Simulation summary

Q: What does r²SCAN on HSE06 geometries give for gallium on the arsenic site next to a silicon atom occupying an arsenic lattice site in zincblende gallium arsenide (F-43m) (charge +1, spin 1, about Cs symmetry, nucleus: As with 4 Ga at 2.42 to 2.47 Å, 4.03 Å from the atom with the most spin, mean of 2 alike) (remark: the ground state is unsure; the sign means little, as η is near 1)?
A: The quadrupole coupling eQVzz/h of ⁷⁵As is -26.1 MHz.